First-principles data

## Mg$_{6}$Pd$_{2}$AlGa in No. 25, +1% uniaxial deformation along [010], cell otherwise fixed
LDA results
calculated E$_{g}$: 0.00 eV

## 2H-MoSSe in No. 186
r2SCAN+rVV10 results
volume per atom: 19.1 Å3/atom

## Ca$_{5}$Au$_{4}$Al in No. 123
WC results
remark: doubtful: it includes the strain energy of another functional's geometry
ΔH$_{f}$: -0.62 eV atom⁻¹

## TaNi$_{2}$Al$_{2}$Ge in No. 139
r2SCAN results
ΔH$_{f}$: -0.39 eV atom⁻¹

## TiVGe$_{2}$ in No. 25
PBEsol results
volume per atom: 14.8 Å3/atom

## Ni$_{3}$CoSn$_{3}$ in No. 8
LDA results
calculated E$_{g}$: 0.00 eV

## Mg2IrZnO6 in R3, no. 146, applied [11-20]–[0001] shear of +1.5%
PBEsol results
N(E) within ~0.2 eV of E$_{F}$: 0.700 states/eV per atom
strain energy: 0.364 meV per atom
shear stress: 0.687 GPa

## CoRuCu$_{10}$ in No. 8, ordered, space group Cm
PBEsol results
volume per atom: 11.5 Å3/atom

## alpha-TiPt
SG4 results
N(E) within ~0.2 eV of E$_{F}$: 0.984 states/eV per atom
mean magnitude of the group velocity on the Fermi surface: 3.344 10⁵ m/s

## ScBi$_{2}$Se$_{4}$ in No. 166
vdW-DF3-opt1 results
ΔH$_{f}$: -0.74 eV atom⁻¹

## TiSi3C4 in Amm2
GFN1-xTB (tight binding) results
electron band mass: 2.41 m₀

## Cd$_{3}$Hg$_{3}$S$_{2}$Se$_{4}$ in No. 156
r2SCAN results
remark: doubtful: the gap is so narrow that the bands may be crossed or inverted
calculated E$_{g}$ (direct): 0.113 eV